aluminium nitride, nitrogen vacancy neighboring a lithium-on-aluminum substitution (V_{N}–Li_{Al}), charge -2, spin 1/2, about Cs symmetry, nucleus: N with 4 Al at 1.86 to 1.94 Å, 4.79 Å from the atom with the most spin, mean of 2 alike by DD-PBE0 on HSE06 geometries => a_iso(¹⁴N) 24.8 MHz, ¹⁴N anisotropic hyperfine constant b (A∥ = a + 2b) 1.92 MHz, ¹⁴N nuclear quadrupole coupling constant 0.13 MHz, site spin magnetisation (Voronoi-cell integration) 0.050 electrons
gallium mononitride, silver-on-gallium substitution (Ag_{Ga}), charge -1, spin 1/2, about C3v symmetry, nucleus: N with 3 Ga at 1.88 to 1.90 Å and 1 Ag at 2.20 Å, 3.53 Å from the atom with the most spin, mean of 3 alike by HSE06 hybrid DFT => a_iso(¹⁴N) 3.79 MHz, ¹⁴N anisotropic hyperfine constant b (A∥ = a + 2b) 3.31 MHz, ¹⁴N nuclear quadrupole coupling constant -1.06 MHz, quadrupolar asymmetry parameter ηQ 0.51, site spin magnetisation (Voronoi-cell integration) 0.061 electrons, site-projected net spin of s character (PAW sphere) 0.002 electrons